Computed values

formula & space group & functional & remark & result \\
\hline
tetragonal Ni$_{2}$ZrSi$_{2}$ & I4/mmm, tetragonal & WC & - & mean density of states in a window of roughly ±0.2 eV centred on E$_{F}$ 0.596 states/eV per atom \\
BaMo2O4 & Imma & WC & doubtful & directionally averaged hole effective mass (harmonic mean) 1.658 m₀ \\